## CoSi₂ (Fm3̄m), point defect Fᵢ, metastable site, F coordinated by 2 Si, Co host atoms relaxed off their lattice sites, 1.07 Å from nearest ideal Co site
r2SCAN meta-GGA results
remark: not checked against measurements
relative energy (above r2SCAN's most stable site, which has F next to 2 Si, host Co displaced off the lattice sites; without zero-point energy): 0.08 eV

## Ti (P6₃/mmc), point defect Heᵢ, another low-energy configuration, He with 4 neighboring Ti, 1.65 Å from the closest Ti site of the perfect crystal
PBEsol on rescaled r2SCAN geometries results
remark: not checked against measurements
relative energy (above r2SCAN's most stable site, which has He next to 3 Ti; without zero-point energy): 0.19 eV

## NbAl3 (I4/mmm), interstitial Cl, another low site, Cl next to 3 Al and 2 Nb, 1.35 Å from the nearest ideal Al site
r2SCAN+rVV10 on rescaled r2SCAN geometries results
remark: not checked against measurements
relative energy (above r2SCAN's most stable site, which has Cl next to 5 Al and 1 Nb; without zero-point energy): 0.06 eV

## Ni2Al3 (P-3m1), interstitial N, another low site, N next to 4 Al and 1 Ni, 1.58 Å from the nearest ideal Ni site
r2SCAN meta-GGA results
remark: not checked against measurements; the lowest interstitial has a host atom off its site, which may take a high barrier to reach
relative energy (above r2SCAN's most stable site, which has N next to 4 Al, host Ni displaced off the lattice sites; without zero-point energy): 0.07 eV

## Mo₂C (Pbcn), point defect Nᵢ, a further low-energy site, N surrounded by 6 Mo and 2 C, offset 2.07 Å from the closest undisplaced Mo position
r2SCAN+rVV10 on rescaled r2SCAN geometries results
remark: not checked against measurements; the lowest interstitial has a host atom off its site, which may take a high barrier to reach
relative energy (above r2SCAN's most stable site, which has N next to 6 Mo and 1 C, host C displaced off the lattice sites; without zero-point energy): 0.07 eV

## TiAlN₂ (I4₁/amd), point defect Heᵢ, a further low-energy site, He surrounded by 1 Al and 2 N, offset 0.95 Å from the closest undisplaced Al position
r2SCAN+rVV10 on rescaled r2SCAN geometries results
remark: not checked against measurements
relative energy (above r2SCAN's most stable site, which has He next to 2 Ti and 4 N and 2 Al; without zero-point energy): 0.03 eV

## IrO₂ (P4₂/mnm), point defect Cᵢ, alternative low-energy site, C replacing and ejecting O, 1 O neighbours, displaced O host atoms, 0.46 Å from the closest ideal O position
r2SCAN+rVV10 on rescaled r2SCAN geometries results
remark: not checked against measurements
relative energy (above r2SCAN's most stable site, which has C next to 1 O, host O displaced off the lattice sites; without zero-point energy): 0.12 eV

## WC (P6̄m2), point defect Sᵢ, a further low-energy defect structure, host C dislodged to an off-lattice position by S taking its site, 6 W and 9 C around the S atom, which lies 0.05 Å from the closest ideal C site
r2SCAN+rVV10 on rescaled r2SCAN geometries results
remark: not checked against measurements
relative energy (above r2SCAN's most stable site, which has S next to 6 W and 9 C, host C displaced off the lattice sites; without zero-point energy): 0.15 eV

## V₂N (P3̄1m), point defect Oᵢ, a further low-energy defect structure, host N dislodged to an off-lattice position by O taking its site, 6 V and 1 N around the O atom, which lies 0.17 Å from the closest ideal N site
RPBE on rescaled r2SCAN geometries results
remark: not checked against measurements
relative energy (above r2SCAN's most stable site, which has O next to 6 V and 2 N; without zero-point energy): 0.08 eV

## TaN (P6̄2m), point defect Pᵢ, a further low-energy defect structure, host N dislodged to an off-lattice position by P taking its site, 5 Ta and 3 N around the P atom, which lies 0.19 Å from the closest ideal N site
RPBE on rescaled r2SCAN geometries results
remark: not checked against measurements; the small cell strains the interstitial, raising its energy
relative energy (above r2SCAN's most stable site, which has P next to 5 N and 5 Ta, host N displaced off the lattice sites; without zero-point energy): 0.13 eV